DFT results

When the surface reaction CH3OH(ads) → CH3O(ads) + H(ads) on Cp-covered Ru(0001) (1.9 Cp nm⁻²) (surface cell area 1.59 nm²) is calculated with harmonic transition-state theory on RPBE//rev-vdW-DF2, the log10 of the backward rate constant in s⁻¹ (300 °C, per site at unit coverages) is 5.1. We ran r2SCAN-D4/SMD//B3LYP-D4 with 12 explicit outer waters on the reaction [Zn(H2O)6]²⁺ + C6H15NO3 ⇌ [Zn(C6H15NO3)(H2O)2]²⁺ + 4 H2O in aqueous solution (ligand, in any protonation state: triethanolamine) (remark: the same calculation in ωB97M-V/SMD missed its lab check; the method's mean absolute error on like measurements is 2.9 log units) and found that its log10 of the binding constant at 25 °C is 6.7.